Computed values

InGaNAs (R3m), neutral Ga interstitial, under -1% of biaxial strain in the (0001) plane (on the ordered crystal's own axes), 28-atom cell
functional: DFT-PBEsol
DOS within ~0.4 eV of E$_F$: 0.117 states/eV per atom

InB$_2$PAs$_2$ (P3m1, no. 156), substitutional carbon impurity at the boron site ($\mathrm{C_{B}}$) (next to 4 As), sublattice concentration 1/8
functional: DFT-r2SCAN
DOS within ~0.4 eV of E$_F$: 0.117 states/eV per atom

TiVRuC (P-3m1, no. 164), substitutional iridium impurity at the ruthenium site ($\mathrm{Ir_{Ru}}$), 12.5% Ir doping
functional: DFT-PBEsol
DOS within ~0.4 eV of E$_F$: 0.694 states/eV per atom

Nb$_2$Mo$_2$CN$_3$ (P3m1, no. 156), neutral molybdenum monovacancy ($\mathrm{V_{Mo}}$) (next to 6 N), 32-atom supercell
functional: DFT-PBE
DOS within ~0.4 eV of E$_F$: 0.365 states/eV per atom

Hf2Zr2CN3 (R-3m), Ta substituting for Zr, 1 in 8
functional: DFT-PBEsol
DOS within ~0.4 eV of E$_F$: 0.275 states/eV per atom

Ru$_2$Al$_3$ (I4/mmm, no. 139), substitutional mercury impurity at the aluminum site ($\mathrm{Hg_{Al}}$) (next to 6 Al and 8 Ru), sublattice concentration 1/15
functional: SCAN
DOS within ~0.4 eV of E$_F$: 0.276 states/eV per atom

Co$_3$Ni$_2$Cu (P-3m1, no. 164)
functional: PW91
DOS within ~0.4 eV of E$_F$: 1.139 states/eV per atom
spin polarisation of the electronic states near the Fermi level: -61.04 %
maximum local spin moment: 1.665 μB

ordered In$_{0.5}$Ga$_{0.5}$As$_{0.5}$Sb$_{0.5}$ (R3m, no. 160), substitutional lead impurity at the indium site ($\mathrm{Pb_{In}}$), sublattice concentration 1/7
functional: optB88-vdW
remark: doubtful
DOS within ~0.4 eV of E$_F$: 0.164 states/eV per atom

InGaNSb (R3m, no. 160), neutral gallium antisite on the indium site ($\mathrm{Ga_{In}}$), 28-atom supercell
functional: PBE+D3
DOS within ~0.4 eV of E$_F$: 0.245 states/eV per atom

Li$_2$ZnGe (F-43m, no. 216)
functional: DFT-PBE
DOS within ~0.4 eV of E$_F$: 0.064 states/eV per atom

MnVO$_4$ (Cmmm, no. 65)
functional: DFT-PBE
DOS within ~0.4 eV of E$_F$: 0.397 states/eV per atom
spin polarisation of the electronic states near the Fermi level: 2.70 %
maximum local spin moment: 2.644 μB

Sr2Pd2In (C2/c), Pb substituting for In, 12.5% Pb
functional: DFT-PBE
DOS within ~0.4 eV of E$_F$: 0.473 states/eV per atom

NbMoCr$_2$Al$_2$C$_2$ (P3m1, no. 156), neutral molybdenum monovacancy ($\mathrm{V_{Mo}}$), 32-atom supercell
functional: DFT-PBEsol
remark: doubtful: the average over energy may be far from the value at the Fermi level itself, and can even change the other way
DOS within ~0.4 eV of E$_F$: 0.571 states/eV per atom

Zr$_6$CN$_5$ (P-3m1, no. 164), substitutional sulfur impurity at the nitrogen site ($\mathrm{S_{N}}$) (site 2 of 3), 20% S doping
functional: DFT-PBEsol
DOS within ~0.4 eV of E$_F$: 0.350 states/eV per atom

oP10-CrB$_4$, substitutional sulfur impurity at the boron site ($\mathrm{S_{B}}$) (4-fold site), 12.5% S doping
functional: DFT-r2SCAN
DOS within ~0.4 eV of E$_F$: 0.292 states/eV per atom

HfNbB$_4$ (Immm, no. 71)
functional: DFT (LDA)
DOS within ~0.4 eV of E$_F$: 0.240 states/eV per atom